Computed values

orthorhombic Ga2AlP3 (C222) by DFT-PBEsol => theoretical lowest direct bandgap 1.514 eV
Ti5Al3 (Cmmm) by PET-OMAD-S (machine-learned potential) (remark: without LO-TO splitting) => highest phonon wavenumber at q = 0 (without LO–TO splitting) 309 cm^-1
wurtzite GaAs, +1.5% biaxial strain parallel to (11-20) by TASK => CBM effective mass 0.07 mₑ [experiment: unstrained GaAs (phase not stated): electron mass 0.067 m_e (zone centre)]
orthorhombic Mg2STe (Pmc21) by DFT-r2SCAN => incompressibility 47 GPa